Calculated properties

formula  symmetry  functional  magnetic moment [μB/atom]
SrFe9Ge4  #140  DFT (PBE)  1.27